According to r2SCAN+rVV10, a (112)-oriented surface of monoclinic Tb₂CoGeO₆ (#14) has a surface energy of 1.64 J m-2.
According to r2SCAN, a (111)-oriented surface of monoclinic SmAcBe₂O₅ (#5) has a surface energy of 1.25 J m-2.
According to r2SCAN, the (321) surface of Pb3WN4 (I-43m) has a surface energy of 0.31 J m-2.
According to r2SCAN+rVV10, a (11-20)-oriented surface of cadmoselite (cadmium selenide) has a surface energy of 0.44 J m-2.
At the r2SCAN level, a (100)-oriented surface of cubic Li₃Mn₃Sn₂ (#224) shows a surface energy of 1.03 J m-2.
At the r2SCAN level, a (110)-oriented surface of tetragonal SrTi₂SnO₆ (#107) shows a surface energy of 0.94 J m-2.
According to r2SCAN, the (101) surface of Ti7MnFe16Si8 (I4mm) has a surface energy of 2.56 J m-2.
At the r2SCAN level, a (21-30)-oriented surface of hexagonal AgScO₂ (#194) shows a surface energy of 1.08 J m-2.
At the r2SCAN level, the (10-1) surface of CoNiP6 (C2/m) (no spin) shows a surface energy of 1.04 J m-2.
At the r2SCAN level, a (221)-oriented surface of orthorhombic Cs₂Te₃ (#36) shows a surface energy of 0.16 J m-2.
According to r2SCAN+rVV10, a (310)-oriented surface of monoclinic Ag₂Bi₄WO₁₀ (#7) has a surface energy of 0.85 J m-2.
According to r2SCAN, a (010)-oriented surface of orthorhombic CsGaOCl₂ (#57) has a surface energy of 0.07 J m-2.
At the r2SCAN level, a (111)-oriented surface of orthorhombic Rb₃Te (#62) shows a surface energy of 0.13 J m-2.
At the r2SCAN+rVV10 level, a (001)-oriented surface of orthorhombic TaNbAs₂ (#44) shows a surface energy of 2.40 J m-2.
At the r2SCAN+rVV10 level, a (10-1)-oriented surface of triclinic Cs₂TlSb₇ (#2) shows a surface energy of 0.16 J m-2.
According to r2SCAN, a (010)-oriented surface of orthorhombic Sn₂TeS (#31) has a surface energy of 0.12 J m-2.